DFT results

formula  theory  remark  result
a single P adatom on graphene  transition-state theory on r²SCAN+rVV10  this method missed its lab check on barriers; functionals disagree on its spin; the prefactor is assumed, and may be tenfold off; only a scale, as the barrier is under 3 kT  surface-diffusion hop rate per path, lowest-barrier direction, 25 °C 5.7e+12 s⁻¹; surface-diffusion hop rate per path, lowest-barrier direction, 100 °C 7.3e+12 s⁻¹; surface-diffusion hop rate per path, lowest-barrier direction, 250 °C 1e+13 s⁻¹; surface-diffusion hop rate per path, lowest-barrier direction, 400 °C 1.4e+13 s⁻¹
isolated Mo adatom on W(110) whose top layer contains Mn at a fraction of 1/4  transition-state theory on RPBE with PBEsol's prefactor  not checked against measurements; the added element's arrangement is assumed  surface-diffusion hop rate per path, lowest-barrier direction, 25 °C 2e-05 s⁻¹; surface-diffusion hop rate per path, lowest-barrier direction, 100 °C 0.055 s⁻¹; surface-diffusion hop rate per path, lowest-barrier direction, 250 °C 440 s⁻¹; surface-diffusion hop rate per path, lowest-barrier direction, 400 °C 65000 s⁻¹
single Co adatom on Ru(0001) covered by one pseudomorphic Mo layer  transition-state theory on r²SCAN+rVV10  not checked against measurements; functionals disagree on its spin; the added element's arrangement is assumed  surface-diffusion hop rate per path, lowest-barrier direction, 25 °C 1.8e+10 s⁻¹; surface-diffusion hop rate per path, lowest-barrier direction, 100 °C 5.1e+10 s⁻¹; surface-diffusion hop rate per path, lowest-barrier direction, 250 °C 1.7e+11 s⁻¹
F adatom on Mo(110)  transition-state theory on r²SCAN+rVV10  this method missed its lab check on barriers; only a scale, as the barrier is under 3 kT  surface-diffusion hop rate per path, lowest-barrier direction, 25 °C 3.6e+11 s⁻¹; surface-diffusion hop rate per path, lowest-barrier direction, 100 °C 5.9e+11 s⁻¹; surface-diffusion hop rate per path, lowest-barrier direction, 250 °C 1e+12 s⁻¹; surface-diffusion hop rate per path, lowest-barrier direction, 400 °C 1.4e+12 s⁻¹
isolated Mo adatom on Co(0001) whose top layer contains Ga at a fraction of 1/4  transition-state theory on RPBE  not checked against measurements; the added element's arrangement is assumed  surface-diffusion hop rate per path, lowest-barrier direction, 25 °C 0.0055 s⁻¹; surface-diffusion hop rate per path, lowest-barrier direction, 100 °C 5.9 s⁻¹; surface-diffusion hop rate per path, lowest-barrier direction, 250 °C 17000 s⁻¹; surface-diffusion hop rate per path, lowest-barrier direction, 400 °C 1.4e+06 s⁻¹
isolated In atom on a single MoS<sub>2</sub> layer  transition-state theory on r²SCAN+rVV10  this method missed its lab check on barriers; the saddle is unconfirmed; may depend on the cell and k-mesh; only a scale, as the barrier is under 3 kT  surface-diffusion hop rate per path, lowest-barrier direction, 250 °C 1.7e+11 s⁻¹; surface-diffusion hop rate per path, lowest-barrier direction, 400 °C 2.9e+11 s⁻¹
single Mo atom adsorbed on bare Si(100) in the p(2×2) asymmetric-dimer reconstruction  transition-state theory on rev-vdW-DF2 with r²SCAN+rVV10's prefactor  the same calculation in r2SCAN+rVV10 missed its lab check on barriers; it lies within the top layers, so is no ordinary adatom; probably depends on the cell's size; assumes that the spin changes freely along the path  surface-diffusion hop rate per path, lowest-barrier direction, 25 °C 2.8e-20 s⁻¹; surface-diffusion hop rate per path, lowest-barrier direction, 100 °C 1.1e-13 s⁻¹; surface-diffusion hop rate per path, lowest-barrier direction, 250 °C 3.7e-06 s⁻¹; surface-diffusion hop rate per path, lowest-barrier direction, 400 °C 0.055 s⁻¹
O adatom on Cu(111)  transition-state theory on RPBE with r²SCAN+rVV10's prefactor  the same calculation in r2SCAN+rVV10 missed its lab check on barriers  surface-diffusion hop rate per path, lowest-barrier direction, 25 °C 4.7e+06 s⁻¹; surface-diffusion hop rate per path, lowest-barrier direction, 100 °C 8.6e+07 s⁻¹; surface-diffusion hop rate per path, lowest-barrier direction, 250 °C 2.3e+09 s⁻¹; surface-diffusion hop rate per path, lowest-barrier direction, 400 °C 1.5e+10 s⁻¹
single Ir adatom on a pseudomorphic Cu monolayer on Ir(111)  transition-state theory on PBEsol with r²SCAN+rVV10's prefactor  not checked against measurements; the added element's arrangement is assumed; only a scale, as the barrier is under 3 kT  surface-diffusion hop rate per path, lowest-barrier direction, 400 °C 1.4e+11 s⁻¹
a single Hf adatom on Ta(110)  transition-state theory on RPBE with r²SCAN+rVV10's prefactor  the same calculation in r2SCAN+rVV10 missed its lab check on barriers  surface-diffusion hop rate per path, lowest-barrier direction, 25 °C 990000 s⁻¹; surface-diffusion hop rate per path, lowest-barrier direction, 100 °C 1.8e+07 s⁻¹; surface-diffusion hop rate per path, lowest-barrier direction, 250 °C 4.7e+08 s⁻¹; surface-diffusion hop rate per path, lowest-barrier direction, 400 °C 2.9e+09 s⁻¹
a single Au adatom on bare tetragonal W2N(001), of the β-Mo2N type  transition-state theory on RPBE with rev-vdW-DF2's prefactor  the same calculation in r2SCAN+rVV10 missed its lab check on barriers; the surface is metastable, as it has a lower form  surface-diffusion hop rate per path, lowest-barrier direction, 25 °C 450 s⁻¹; surface-diffusion hop rate per path, lowest-barrier direction, 100 °C 41000 s⁻¹; surface-diffusion hop rate per path, lowest-barrier direction, 250 °C 7.1e+06 s⁻¹; surface-diffusion hop rate per path, lowest-barrier direction, 400 °C 1.2e+08 s⁻¹
Ir_1 on clean RuAl(110)  transition-state theory on r²SCAN+rVV10 with rev-vdW-DF2's prefactor  this method missed its lab check on barriers; the program warned about an electronic state; the slab's magnetism may be an artefact  surface-diffusion hop rate per path, lowest-barrier direction, 25 °C 12 s⁻¹; surface-diffusion hop rate per path, lowest-barrier direction, 100 °C 2200 s⁻¹; surface-diffusion hop rate per path, lowest-barrier direction, 250 °C 810000 s⁻¹; surface-diffusion hop rate per path, lowest-barrier direction, 400 °C 2.2e+07 s⁻¹
Pd_1 on clean GaN(10-10)  transition-state theory on PBEsol with r²SCAN+rVV10's prefactor  the same calculation in r2SCAN+rVV10 missed its lab check on barriers  surface-diffusion hop rate per path, lowest-barrier direction, 25 °C 59000 s⁻¹; surface-diffusion hop rate per path, lowest-barrier direction, 100 °C 1.9e+06 s⁻¹; surface-diffusion hop rate per path, lowest-barrier direction, 250 °C 1e+08 s⁻¹; surface-diffusion hop rate per path, lowest-barrier direction, 400 °C 9.4e+08 s⁻¹
Pd_1 on clean TiN(100)  transition-state theory on r²SCAN+rVV10  this method missed its lab check on barriers; the program warned about an electronic state  surface-diffusion hop rate per path, lowest-barrier direction, 25 °C 2e+08 s⁻¹; surface-diffusion hop rate per path, lowest-barrier direction, 100 °C 9.7e+08 s⁻¹; surface-diffusion hop rate per path, lowest-barrier direction, 250 °C 6e+09 s⁻¹; surface-diffusion hop rate per path, lowest-barrier direction, 400 °C 1.7e+10 s⁻¹
isolated Al adatom on clean, distorted cubic TaN(100)  transition-state theory on rev-vdW-DF2  the same calculation in r2SCAN+rVV10 missed its lab check on barriers; a soft, vacancy-free slab, unlike the real crystal  surface-diffusion hop rate per path, lowest-barrier direction, 25 °C 59 s⁻¹; surface-diffusion hop rate per path, lowest-barrier direction, 100 °C 8700 s⁻¹; surface-diffusion hop rate per path, lowest-barrier direction, 250 °C 2.6e+06 s⁻¹; surface-diffusion hop rate per path, lowest-barrier direction, 400 °C 6.1e+07 s⁻¹
Co_1 on clean MgO(100)  transition-state theory on rev-vdW-DF2  the same calculation in r2SCAN+rVV10 missed its lab check on barriers; the prefactor is assumed, and may be tenfold off  surface-diffusion hop rate per path, lowest-barrier direction, 25 °C 4500 s⁻¹; surface-diffusion hop rate per path, lowest-barrier direction, 100 °C 380000 s⁻¹; surface-diffusion hop rate per path, lowest-barrier direction, 250 °C 6.7e+07 s⁻¹; surface-diffusion hop rate per path, lowest-barrier direction, 400 °C 1.2e+09 s⁻¹
single Si atom adsorbed on clean orthorhombic NiSi(010) (Pnma axes, b shortest)  transition-state theory on r²SCAN+rVV10  this method missed its lab check on barriers; the thin slab distorts; the surface is metastable, as it has a lower form  surface-diffusion hop rate per path, lowest-barrier direction, 25 °C 1.2e-05 s⁻¹; surface-diffusion hop rate per path, lowest-barrier direction, 100 °C 0.044 s⁻¹; surface-diffusion hop rate per path, lowest-barrier direction, 250 °C 510 s⁻¹; surface-diffusion hop rate per path, lowest-barrier direction, 400 °C 91000 s⁻¹
a single Rh adatom on Rh(111)  transition-state theory on r²SCAN+rVV10 with PBEsol's prefactor  this method missed its lab check on barriers; functionals disagree on its spin; the slab's magnetism may be an artefact; only a scale, as the barrier is under 3 kT  surface-diffusion hop rate per path, lowest-barrier direction, 250 °C 1.1e+11 s⁻¹; surface-diffusion hop rate per path, lowest-barrier direction, 400 °C 2.1e+11 s⁻¹
a single Mo adatom on Zr(0001)  transition-state theory on PBEsol  the same calculation in r2SCAN+rVV10 missed its lab check on barriers; a lower route may have been missed; functionals disagree on its spin  surface-diffusion hop rate per path, lowest-barrier direction, 25 °C 200000 s⁻¹; surface-diffusion hop rate per path, lowest-barrier direction, 100 °C 5.2e+06 s⁻¹; surface-diffusion hop rate per path, lowest-barrier direction, 250 °C 2.1e+08 s⁻¹; surface-diffusion hop rate per path, lowest-barrier direction, 400 °C 1.7e+09 s⁻¹
Cl adatom on Al(111)  transition-state theory on PBEsol with r²SCAN+rVV10's prefactor  the same calculation in r2SCAN+rVV10 missed its lab check on barriers; only a scale, as the barrier is under 3 kT  surface-diffusion hop rate per path, lowest-barrier direction, 250 °C 1.9e+11 s⁻¹; surface-diffusion hop rate per path, lowest-barrier direction, 400 °C 3e+11 s⁻¹